First-principles data

| Compound | Symmetry | Functional | Result |
|---|---|---|---|
| LiO2 | P21/c | DFT-r2SCAN | mean Bader basin volume (Li) 3.1 Å³; mean Bader basin volume (O) 14.1 Å³ |
| intermetallic NbAuZnAl | Pmmm | DFT-r2SCAN | mean Bader basin volume (Nb) 16.3 Å³; mean Bader basin volume (Au) 23.1 Å³; mean Bader basin volume (Zn) 13.6 Å³; mean Bader basin volume (Al) 10.8 Å³ |
| intermetallic Ca4HgSn2 | R-3m | DFT-r2SCAN | mean Bader basin volume (Ca) 16.7 Å³; mean Bader basin volume (Hg) 35.1 Å³; mean Bader basin volume (Sn) 58.7 Å³ |
| intermetallic TaNi6Al | P4/mmm | DFT-r2SCAN | mean Bader basin volume (Ta) 12.1 Å³; mean Bader basin volume (Ni) 12.4 Å³; mean Bader basin volume (Al) 5.4 Å³ |
| Eu6BaH2Si3B6O26 | P6mm | DFT-r2SCAN | mean Bader basin volume (Ba) 24.1 Å³; mean Bader basin volume (Eu) 14.8 Å³; mean Bader basin volume (H) 1.9 Å³; mean Bader basin volume (Si) 2.7 Å³; mean Bader basin volume (B) 1.2 Å³; mean Bader basin volume (O) 13.3 Å³ |
| yttrium nickel germanide YNiGe2 | Immm | DFT-r2SCAN | mean Bader basin volume (Y) 15.2 Å³; mean Bader basin volume (Ni) 14.8 Å³; mean Bader basin volume (Ge) 20.0 Å³ |
| BaCuScS3 | Cmcm | DFT-r2SCAN | mean Bader basin volume (Ba) 25.2 Å³; mean Bader basin volume (Cu) 12.6 Å³; mean Bader basin volume (Sc) 10.2 Å³; mean Bader basin volume (S) 26.8 Å³ |
| MnPa2S6 | Pnnm | r²SCAN+rVV10 | mean Bader basin volume (Mn) 11.2 Å³; mean Bader basin volume (Pa) 18.8 Å³; mean Bader basin volume (S) 28.8 Å³ |
| francium gold selenide Fr3AuSe2 | R-3c | r²SCAN+rVV10 | mean Bader basin volume (Fr) 46.7 Å³; mean Bader basin volume (Au) 36.8 Å³; mean Bader basin volume (Se) 42.5 Å³ |
| cobalt tantalum telluride CoTaTe3 | P21/m | r²SCAN+rVV10 | mean Bader basin volume (Co) 13.4 Å³; mean Bader basin volume (Ta) 15.0 Å³; mean Bader basin volume (Te) 33.6 Å³ |
| CrSeBr | Pmmn | r²SCAN+rVV10 | mean Bader basin volume (Cr) 10.5 Å³; mean Bader basin volume (Se) 26.7 Å³; mean Bader basin volume (Br) 33.6 Å³ |
| intermetallic Ca2AgAu | P21/m | DFT-r2SCAN | mean Bader basin volume (Ca) 15.4 Å³; mean Bader basin volume (Ag) 34.6 Å³; mean Bader basin volume (Au) 38.1 Å³ |
| Pd4Cu5Si | P-1 | DFT-r2SCAN | mean Bader basin volume (Pd) 15.6 Å³; mean Bader basin volume (Cu) 11.1 Å³; mean Bader basin volume (Si) 11.0 Å³ |
| intermetallic Ca6PtAg5 | Cmmm | DFT-r2SCAN | mean Bader basin volume (Ca) 14.6 Å³; mean Bader basin volume (Pt) 36.7 Å³; mean Bader basin volume (Ag) 33.1 Å³ |
| hafnium tin antimonide Hf2SnSb3 | P-4m2 | DFT-r2SCAN | mean Bader basin volume (Hf) 16.0 Å³; mean Bader basin volume (Sn) 23.6 Å³; mean Bader basin volume (Sb) 29.1 Å³ |
| Ag2Sb3Te3Se2 | I4/mmm | r²SCAN+rVV10 | mean Bader basin volume (Ag) 21.2 Å³; mean Bader basin volume (Sb) 26.7 Å³; mean Bader basin volume (Te) 35.9 Å³; mean Bader basin volume (Se) 28.9 Å³ |